Computed values

When a sheet of As is calculated with DFT-PBEsol, the ionization energy is 4.0 eV.
We ran HSE06@PBE on a sheet of Ge2NCl (+1% biaxial strain in its plane) and found that its ionization energy is 5.0 eV.
When a sheet of InTe is calculated with DFT (LDA), the ionization energy is 5.6 eV.
We ran DFT (r2SCAN) on a sheet of CdI2 (+1% biaxial strain in its plane) and found that its ionization energy is 6.8 eV.
When a 2D sheet of CdCl4Mn (in-plane strain: +2.4%, biaxial) is calculated with DFT-PBEsol, the ionization energy is 6.3 eV.
When a 2D sheet of BiIn2SbTe6 (uniaxial Δa/a_0 = +2%, with a the shortest lattice vector) is calculated with SCAN, the ionization energy is 5.3 eV.
We ran DFT-PBE on a 2D sheet of BiInSTe2 (remark: doubtful) and found that its ionization energy is 5.5 eV.
We ran DFT (r2SCAN) on a 2D sheet of Cl6LuY (in-plane strain: +1.5%, biaxial) and found that its ionization energy is 8.7 eV.
When a 2D sheet of C2CoN2S2 (uniaxial strain of +6% in the sheet plane, transverse to the shortest primitive vector) is calculated with DFT (r2SCAN) (remark: doubtful), the ionization energy is 6.1 eV.
We ran DFT-PBE on a 2D sheet of Bi2SbScTe6 (remark: doubtful) and found that its ionization energy is 5.5 eV.
We ran DFT-PBEsol on a 2D sheet of S2Zr (in-plane strain: -0.75%, biaxial) and found that its ionization energy is 6.3 eV.
We ran r2SCAN+D3(BJ)-ATM on a 2D sheet of HfSTe and found that its ionization energy is 4.8 eV.
When a 2D sheet of ordered W0.5Mo0.5Te2 (in-plane strain: -1.2%, biaxial) is calculated with DFT-PBE, the ionization energy is 4.8 eV.
When a 2D sheet of Bi2SbScSe2Te4 (in-plane strain: +3%, biaxial) is calculated with hybrid DFT (HSE06) (remark: doubtful), the ionization energy is 6.0 eV.
We ran rev-vdW-DF2 on a 2D sheet of ordered PbS0.5Se0.5 (in the Sn2SSe lattice) (remark: doubtful: the k-points may have missed a band edge, or a crossing of bands) and found that its ionization energy is 4.4 eV.
We ran RPBE on a 2D sheet of Pt3S5Se (in-plane strain: +1.5%, biaxial) (remark: doubtful) and found that its ionization energy is 6.1 eV.